Calculations on HfTi5C6 (C2/m, no. 12) with r2SCAN meta-GGA yield a formation energy of -1.0 eV/atom.

With r2SCAN meta-GGA, we obtain for MgPd6Al8 (R-3, no. 148) a formation energy of -0.8 eV/atom.

With r²SCAN+rVV10, we obtain for Cd2PtI8 (C2/m, no. 12) a formation energy of -0.4 eV/atom.

Calculations on Rb2NaNpF6 (C2/m, no. 12) with r²SCAN+U yield a formation energy of -3.4 eV/atom.

Calculations on Mg2Zn3Ga4 (Fmmm, no. 69) with r2SCAN meta-GGA yield a formation energy of 0.0 eV/atom.

Calculations on AgCoO3 (P-1, no. 2) with r²SCAN+U yield a formation energy of -0.6 eV/atom.

With r2SCAN meta-GGA, we obtain for Ba3Np2O7 (I4/mmm, no. 139) a formation energy of -3.3 eV/atom.

With r²SCAN+rVV10, we obtain for CsTlGa2Br8 (R-3, no. 148) a formation energy of -1.2 eV/atom.

With r²SCAN+rVV10, we obtain for CuGaTeSe (R3m, no. 160) a formation energy of -0.3 eV/atom.

Calculations on Ba3AgTa2O9 (C2/m, no. 12) with r2SCAN meta-GGA yield a formation energy of -2.9 eV/atom.

Calculations on Ba4MgSbO8 (Cmmm) with r2SCAN meta-GGA yield a formation energy of -2.6 eV/atom.

Calculations on Ba3CeMgS6 (R-3c, no. 167) with r²SCAN+rVV10 yield a formation energy of -2.3 eV/atom.

With r2SCAN meta-GGA, we obtain for LiCdPuO5 (C2/c, no. 15) a formation energy of -2.0 eV/atom.

Calculations on PbVO3Cl (Pnma, no. 62) with r²SCAN+rVV10 yield a formation energy of -2.1 eV/atom.

With r2SCAN meta-GGA, we obtain for BiCu2S3 (Fdd2, no. 43) a formation energy of -0.3 eV/atom.

With r²SCAN+rVV10, we obtain for ordered PdBr2.5Cl0.5 (Amm2, no. 38) a formation energy of -0.3 eV/atom.

With r2SCAN meta-GGA, we obtain for Y2Zn5Sn (Cmcm) a formation energy of -0.5 eV/atom.

Calculations on TaVRu2Sb2 (Pm, no. 6) with r2SCAN meta-GGA yield a formation energy of -0.4 eV/atom.

Calculations on C14H16O3 (P21/m, no. 11) with r²SCAN+rVV10 yield a formation energy of -0.2 eV/atom.

With r2SCAN meta-GGA, we obtain for PtSn4-type IrSn4 a formation energy of -0.1 eV/atom.

Calculations on WFe3Si2 (P4/mmm, no. 123) with r2SCAN meta-GGA yield a formation energy of -0.1 eV/atom.

Calculations on DyPS4 (I41/acd, no. 142) with r2SCAN meta-GGA yield a formation energy of -1.2 eV/atom.

With r2SCAN meta-GGA, we obtain for Cr3MnNi12 (P4/mmm, no. 123) a formation energy of 0.0 eV/atom.

Calculations on ErCo3Ga2 (P6/mmm, no. 191) with r2SCAN meta-GGA yield a formation energy of -0.3 eV/atom.

With r²SCAN+rVV10, we obtain for KCu2AsBr6 (R-3, no. 148) a formation energy of -0.7 eV/atom.

With r²SCAN+rVV10, we obtain for C10H24Ga2I6P2 (P-1, no. 2) a formation energy of -0.3 eV/atom.

Calculations on LaCuZn2Ga (Imm2, no. 44) with r2SCAN meta-GGA yield a formation energy of -0.4 eV/atom.

With r2SCAN meta-GGA, we obtain for Mg6RhSn2 (P-62m) a formation energy of -0.3 eV/atom.

With r2SCAN meta-GGA, we obtain for Ca2Pt4AuGe3 (P-4m2, no. 115) a formation energy of -0.8 eV/atom.

With r2SCAN meta-GGA, we obtain for La2PdSn2 (C2/m, no. 12) a formation energy of -0.9 eV/atom.

Calculations on Pd4Pt3Cu (C2/m, no. 12) with r2SCAN meta-GGA yield a formation energy of 0.0 eV/atom.

Calculations on C11H7NO2 (P-1, no. 2) with r²SCAN+rVV10 yield a formation energy of 0.0 eV/atom.